compound  system  functional  remark  result
surface reaction CF₃C(O)CC(CF₃)O_ads → CC(CF₃)O_ads + CF₃CO_ads over Rh(111)  -  rev-vdW-DF2  not checked against measurements  ΔEr (each adsorbed species calculated separately) -0.26 eV
dissociation of Al(Me-amd)I* into AlI* and Me-amd* on Al/Ir-terminated IrAl(110)  Me-amd: N,N'-dimethylacetamidinate  optB88-vdW//rev-vdW-DF2  this method puts whole depositions too far uphill  ΔEr (each adsorbed species calculated separately) 0.48 eV
Si(100)-(2×1) passivated with one F per dimer atom (two per dimer)  etch step (*Ge)2SiF2 + F2(g) → (*Ge)SiF3 + *GeF (F2 breaking the Si-Ge back bond; once the site has reacted with 1 F2; Ge in place of three of the site's Si neighbours), 1.18 nm² cell  HSE06-D3(BJ)//r²SCAN+rVV10  not checked against measurements; a ligand bridges two atoms, which the equation doesn't show  reaction energy referenced to the separated reactants -6.68 eV
N₂H₄(a) → NH₂NH(a) + H(a) on the Mo(110) surface with a preadsorbed bromine density of 6.2 atoms/nm²  1.12 nm² cell  r²SCAN+rVV10//rev-vdW-DF2  not checked against measurements  ΔEr (each adsorbed species calculated separately) -1.09 eV
amorphous Al2O3 with 7.2 OH per nm²  reaction Si2H6 → SiH2(SiH3)* + H*, 1.11 nm² cell  rev-vdW-DF2//r²SCAN+rVV10  not checked against measurements; a product has no bond to the surface, and might desorb; one patch of a glass that a learned potential made; the slab has a lower form  energy of the adsorbed products relative to the separated reactants -0.20 eV
CH₃NH₂_ad → CH₃_ad + NH₂_ad on ZrSi₂(021) (Si-term., c < a < b)  -  optB88-vdW//rev-vdW-DF2  not checked against measurements  ΔEr (each adsorbed species calculated separately) -1.77 eV
*Ru(CH₂CHCHCH₂) → *Ru(CH₂CHCHCH) + *H over Ru(10-15)  -  optB88-vdW//rev-vdW-DF2  this method puts whole depositions too far uphill  ΔEr (each adsorbed species calculated separately) -0.21 eV
*WOF₄ → *WOF₃ + *F over W(110)  -  RPBE//rev-vdW-DF2  this method puts whole depositions too far uphill  ΔEr (each adsorbed species calculated separately) -0.79 eV
CH₂CH* → C₂H₂* + H* on the Si-terminated TaSi₂(10-12) surface  -  rev-vdW-DF2  not checked against measurements  ΔEr (each adsorbed species calculated separately) -0.04 eV
clean Cu(111)  reaction AlEt3 → C6H14Al* + H* (by C-H scission; AlEt3 = triethylaluminium), 0.88 nm² cell  r²SCAN+rVV10  not checked against measurements  ΔE, separated reactants → adsorbed products, annealed surface -1.15 eV
the reaction AlHCl2* → AlHCl* + Cl* on Al/Co-terminated CoAl(110)  -  r²SCAN+rVV10//rev-vdW-DF2  this method puts whole depositions too far uphill; the slab's lower magnetic state isn't used  ΔEr (each adsorbed species calculated separately) -0.49 eV
the reaction Al(CH3CH(CH2)CH3)Br2* → AlBr2* + CH3CH(CH2)CH3* on Al-terminated γ-TiAl(110)  -  r²SCAN+rVV10//rev-vdW-DF2  this method puts whole depositions too far uphill; the slab's lower magnetic state isn't used  ΔEr (each adsorbed species calculated separately) 0.31 eV
low-quartz SiO₂ (0001) surface capped with F at 9.7 atoms per nm²  etch step (*O)SiF3 + HF(g) + HF(g) → *OH + HF(g) + SiF4(g) (HF breaking the last Si-O back bond, with a second HF as the proton's relay; once the site has reacted with 1 HF), 1.44 nm² cell  HSE06-D3(BJ)//r²SCAN+rVV10 with a ωB97M-V cluster correction  not checked against measurements  energy of the separated products relative to the separated reactants -0.08 eV; energy change on forming the adsorbed products from the separated reactants -0.86 eV; E_des (both gaseous products together) 0.78 eV
reaction Ni(cyclo[C(CHCH3)CHCHCHCH])* → Ni* + cyclo[C(CHCH3)CHCHCHCH]* on Ni-terminated δ-Ni2Si(100) (axes b < a < c)  -  r²SCAN+rVV10//rev-vdW-DF2  this method puts whole depositions too far uphill  ΔEr (each adsorbed species calculated separately) 0.65 eV
adsorbate-free Si(001)-(2×1) strained biaxially by −1.5% in the surface plane  reaction Pb (adatom) + Si (top layer) → Pb (top layer) + Si (adatom) (an adatom's exchange into the top layer), 2.29 nm² cell  rev-vdW-DF2//r²SCAN+rVV10  not checked against measurements  net energy change on reaction, ΔE 0.38 eV
NH₂/NH-terminated amorphous Si₃N₄ (4.3 NH₂/nm², 4.3 NH/nm²)  reaction N-H* + SiMe3Cl → N-SiMe3* + HCl (SiMe3Cl = chlorotrimethylsilane), 1.16 nm² cell  r²SCAN+rVV10  not checked against measurements; its edge-sharing tetrahedra may be unusually reactive; one patch of a glass that a learned potential made; the adsorbed by-product has given its proton to another atom; the slab has a lower form  energy of the adsorbed products relative to the separated reactants -0.65 eV; energy of desorption of the volatile product 0.80 eV
the reaction C6H6* → cyclo[CCHCHCHCHCH]* + H* on Si-terminated hexagonal MoSi2(10-11)  -  r²SCAN+rVV10//rev-vdW-DF2  not checked against measurements  ΔEr (each adsorbed species calculated separately) -0.44 eV
reaction TaCp(CO)4* → TaCp(CO)3* + CO* on Al-terminated Al3Ta(110)  -  r²SCAN+rVV10//rev-vdW-DF2  this method puts whole depositions too far uphill  ΔEr (each adsorbed species calculated separately) -1.11 eV
splitting of Ni(CO)₂* into Ni(CO)* and CO* on the (010) face of NiSi terminated by nickel and silicon (b the shortest axis, c the longest)  -  r²SCAN+rVV10//rev-vdW-DF2  this method puts whole depositions too far uphill  ΔEr (each adsorbed species calculated separately) -0.32 eV
reaction Hf(N(CH3)2)2* → Hf(CH3NCH2)(N(CH3)2)* + H* on Hf/N-terminated HfN(100)  -  r²SCAN+rVV10//rev-vdW-DF2  this method puts whole depositions too far uphill; the program warned about an electronic state  ΔEr (each adsorbed species calculated separately) -0.16 eV
bare MgO(100)  etch step *OH + *OH → *O + H2O(g) (H2O forming from OH and a neighbouring OH; once the site has reacted with 2 HBr), 1.41 nm² cell  rev-vdW-DF2//r²SCAN+rVV10  not checked against measurements; may include halogens' moves to other cations; other bonds change too; the initial surface may have a lower form  reaction energy (to the separated products, at the best site found) 1.69 eV
amorphous HfO₂ surface with an OH density of 6.7 nm⁻²  reaction [C6H5S]* + HfCp(NMe2)3 → NMe2* + [C6H5S]Hf(C5H5)(NMe2)2 (HfCp(NMe2)3 = (cyclopentadienyl)tris(dimethylamido)hafnium) at a full inhibitor layer of benzenethiol (bound by PhSH + OH* → C6H5S* + H2O; 4.2 per nm²), 1.19 nm² cell  ωB97M-V//r²SCAN+rVV10  not checked against measurements; one patch of a glass that a learned potential made  energy of the adsorbed products relative to the separated reactants -0.77 eV; energy of the separated products relative to the separated reactants 0.14 eV
SiBrI* → SiI* + Br* on the Si-terminated NbSi₂(10-12) surface  -  RPBE//rev-vdW-DF2  not checked against measurements; a pose with a barely broken bond is lower  ΔEr (each adsorbed species calculated separately) -0.88 eV
chlorination of AlI₂* to AlClI₂* by adsorbed scandocene chloride leaving Cp2Sc* on the Al/Sc-terminated (111) face of Al₃Sc  -  r²SCAN+rVV10//rev-vdW-DF2  this method puts whole depositions too far uphill  ΔEr (each adsorbed species calculated separately) 0.00 eV